First-principles data

HSE06 predicts that a neutral Se-on-Mo antisite (site 1 of 3) in WMo3S4Se4 (Pmm2) (24-atom cell) has a computed width of the largest electronic gap close to E_F of 0.489 eV and a computed energy gap between occupied and unoccupied states of 0.266 eV.
HSE06 gives ZnCuP₂O₇ (C2/c, No. 15) a highest spin moment of any atom of 0.802 μB.
rMS-RPBEl predicts that F substituting for H (1-fold site) in Ca4Rh3H12 (Im-3m) (1 in 24) (remark: doubtful) has an average DOS within approximately ±0.4 eV of the Fermi level of 0.139 states/eV per atom.
PBEsol predicts that the (112̄0) facet of InCu₂LaO₄ (P3̄m1, No. 164) (3.6 Å film) has an IP of 4.4 eV.
r2SCAN gives the (001) facet of NiHfSc (Pnma, No. 62) (3.8 Å film) a vacuum work function of 2.8 eV.
r2SCAN+SOC gives the neutral V_{Ag} defect (12-fold site) in Ga₂Ag₃Au₈ (Cmmm, No. 65) (26-atom cell, from the pure elements) (remark: doubtful: it includes the strain energy of another functional's geometry) a formation energy E_f of 0.6 eV.
vdW-DF2 gives the (101) facet of Zn₂Hf₃ (P4/mmm, No. 123) (9.5 Å film) an average DOS within approximately ±0.2 eV of the Fermi level of 0.911 states/eV per atom.
HSE06 predicts that the neutral V_{Ag} defect in Ag₂Pd₃Y₃ (P6₃/mcm, No. 193) (32-atom cell) has an average DOS within approximately ±0.4 eV of the Fermi level of 0.488 states/eV per atom.
HSE06 predicts that the neutral Li_{Pt} defect in AlPtLi₂ (F4̄3m, No. 216) (64-atom cell, from the pure elements) (remark: doubtful: it includes the strain energy of another functional's geometry) has a formation energy E_f of 2.7 eV.
AM05 gives the (112̄0) facet of In₃Ag (P6̄m2, No. 187) (9.7 Å film) (remark: doubtful: the cells may differ in a second way, such as a distortion that only some of them made, so their differences needn't come from the stated change) a vacuum work function of 3.7 eV.
B1WC predicts that the neutral P_{Ag} defect in AuAgK₄P₂ (C2/m, No. 12) (32-atom cell) has a computed width of the largest electronic gap close to E_F of 1.515 eV and a computed energy gap between occupied and unoccupied states of 1.515 eV.
TM gives the (100) facet of Al₂Au₂Y (I4/mmm, No. 139) (8.2 Å film) a computed electronic band gap of 0.0 eV.
r2SCAN gives the As_{S} defect (site 4 of 5) in Zn₅MgS₅Se (R3m, No. 160) (1 in 20) an a-axis length of 3.871 angstrom, a c lattice constant of 57.52 angstrom, an average of the 4 shortest interatomic distances from the doping site of 2.486 angstrom and a relative variation of the volume per atom of 0.709 %.
BEEF-vdW predicts that the (101̄0) facet of Ni₂Nb (P6₃/mmc, No. 194) (12.3 Å film) has a vacuum work function of 4.4 eV.
HSE06 predicts that ordered CdSe₀.₂S₀.₄Te₀.₄ (Cm, No. 8) has a mean nearest-neighbour (NN) distance of sulfur for a coordination number of 4 of 2.584 angstrom and a mean nearest-neighbour (NN) distance of selenium for a coordination number of 4 of 2.668 angstrom.
PBEsol predicts that a (100) film of Zr2Co2Sn (about 11 Å thick (on the ordered crystal's own axes), with Mn for the outermost Co) has a vacuum work function of 3.8 eV.